Computed values

- AlNbO4 (aluminium niobate) [Cmmm], on the lattice of TiNbO4: HSE calculated band gap 3.0 eV
- Fe3Zn [P-6m2]: GGA-PBEsol bulk modulus 246 GPa
- LiZrNO [Pmmn]: HSE calculated smallest direct gap 2.872 eV
- FeAgO4 [I-4], on the lattice of RuAgO4: GGA-PBEsol magnetic moment 0.2 μB/atom
- Al6PAs5 [C222]: GGA-PBEsol lowest optical phonon at the zone centre (negative if imaginary) 88.64 cm⁻¹, mean electronic relative permittivity 9.301, mean lattice thermal conductivity at 300 K 41.45 W/(m K), mean lattice thermal conductivity at 300 K with a single isotope of each element 41.45 W/(m K), long-wavelength refractive index (mean over directions) 3.050
- TiTa3Si2 [Fmm2], +0.5% biaxial strain in the (001) plane: optB88-vdW density of states within about 0.2 eV of the Fermi level 0.628 states/eV per atom
- ordered Al0.5Sc0.25Ga0.25N [R3m]: GGA-PBEsol birefringence (extraordinary less ordinary index) -0.064
- MgSc2O [R-3m]: HSE lowest optical phonon at the zone centre (negative if imaginary) 136.2 cm⁻¹
- ordered Sc0.5In0.5N [C2/m]: PET-OMat-S (machine-learned potential) (remark: without LO-TO splitting) highest zone-center phonon 564 cm-1
- ZrAl3-type Pd3In [I4/mmm], +1% uniaxial strain along [001]: PET-OMat-S (machine-learned potential) energy relative to the unstrained cell 0.349 meV/atom, uniaxial stress, positive in tension 0.671 GPa
- ZrPtGe [P63mc]: TM formation energy -1.0 eV/atom
- AgCu [P63/mmc]: HSE calculated band gap 0.0 eV